Calculated properties

Calculations on a (11-20)-oriented surface of lithium osmium oxide (LiOsO3) (space group R-3c) (10.2 Å film) with PBEsol yield an average nearest-neighbor distance ⟨d_NN⟩ of 1.867 Å, an extent of the slab's atomic coordinates along the surface normal of 10.10 Å and a min. internuclear distance of 1.751 Å.
Calculations on a sheet of 1T-SnSe2 (space group P-3m1) (1 layer) with PBE+D3(BJ) yield an average nearest-neighbor distance ⟨d_NN⟩ of 2.728 Å, a thickness excluding van der Waals radii of 3.202 Å and a unit-cell edge length a of 3.826 Å.
Calculations on a (010)-oriented surface of ordered Ta0.5Nb0.5Sb (space group Imm2) (3.7 Å film) with PBEsol yield an average nearest-neighbor distance ⟨d_NN⟩ of 2.721 Å, an extent of the slab's atomic coordinates along the surface normal of 5.351 Å and a min. internuclear distance of 2.652 Å.
With PBE, we obtain for a (100)-oriented surface of ordered InP0.6As0.4 (space group I-4m2) (6.4 Å film) an average nearest-neighbor distance ⟨d_NN⟩ of 2.598 Å, an extent of the slab's atomic coordinates along the surface normal of 4.888 Å and a min. internuclear distance of 2.555 Å.
With PBEsol, we obtain for a (11-20)-oriented surface of AuGaSeTe (space group R3m) (4.3 Å film) an average nearest-neighbor distance ⟨d_NN⟩ of 2.486 Å, an extent of the slab's atomic coordinates along the surface normal of 3.079 Å and a min. internuclear distance of 2.445 Å.
Calculations on a (11-20)-oriented surface of WC-type TaAs (6.8 Å film) with PBEsol yield an average nearest-neighbor distance ⟨d_NN⟩ of 2.560 Å, an extent of the slab's atomic coordinates along the surface normal of 5.703 Å and a min. internuclear distance of 2.530 Å.
With PBE, we obtain for a (11-20)-oriented film of intermetallic LiPt (about 8 Å thick, with Au for the outermost Li) an average nearest-neighbor distance ⟨d_NN⟩ of 2.572 Å, a thickness excluding van der Waals radii of 7.386 Å and a distance from a substituent to the closest unsubstituted atom of the slab of 2.640 Å.
Calculations on a 2D sheet of InGaSeTe (space group P3m1) (1 layer) with PBE+D3(BJ) yield an average nearest-neighbor distance ⟨d_NN⟩ of 2.648 Å, a thickness excluding van der Waals radii of 5.204 Å and a unit-cell edge length a of 4.053 Å.
Calculations on a (110)-oriented surface of intermetallic TaRuCoAl (space group P4mm) (8.8 Å film) with PBE yield an average nearest-neighbor distance ⟨d_NN⟩ of 2.540 Å, an extent of the slab's atomic coordinates along the surface normal of 6.809 Å and a min. internuclear distance of 2.443 Å.
With PBE, we obtain for a (110)-oriented surface of chalcopyrite CuInS2 (space group I-42d) (3.9 Å film) an average nearest-neighbor distance ⟨d_NN⟩ of 2.322 Å, an extent of the slab's atomic coordinates along the surface normal of 2.528 Å and a min. internuclear distance of 2.220 Å.
Calculations on the (11-20) surface of CoCu (space group P-6m2) (4.9 Å film) with PBEsol yield an average nearest-neighbor distance ⟨d_NN⟩ of 2.348 Å, an extent of the slab's atomic coordinates along the surface normal of 3.652 Å and a min. internuclear distance of 2.297 Å.
Calculations on a 2D sheet of ordered Zr0.5Ti0.5Te2 (space group P2/m) (3 layers) with PBE+D3(BJ) yield an average nearest-neighbor distance ⟨d_NN⟩ of 2.792 Å, a thickness excluding van der Waals radii of 16.63 Å and a mean interlayer d-spacing of 6.488 Å.